{"compound": "WC-type WN", "system": "uniaxially strained by +1.2% along [11̄00]", "method": "PBE", "remark": "without LO-TO splitting", "top optical phonon [cm⁻¹]": 459}
{"compound": "orthorhombic YLaTe₆", "space_group": "Amm2", "system": "under biaxial strain of +2.4% in the (001) plane, other dimensions fixed", "method": "optB88-vdW", "remark": "doubtful", "density of states within about 0.2 eV of the Fermi level [states/eV per atom]": 0.301}
{"compound": "orthorhombic Ga₂Pt₂TiSr", "space_group": "Imm2", "system": "at 0.5 GPa", "method": "PBE", "lattice constant a [Å]": 3.793, "lattice constant b [Å]": 8.575, "lattice constant c [Å]": 7.359, "density [g/cm³]": 9.228, "mean distance to the nearest neighbour [Å]": 2.683, "shortest distance from Sr to its first shell of neighbours [Å]": 3.137}
{"compound": "monoclinic Bi₂Sn₂Au₃", "space_group": "Cm", "system": "at 9 GPa", "method": "PBEsol", "density of states within about 0.2 eV of the Fermi level [states/eV per atom]": 0.384}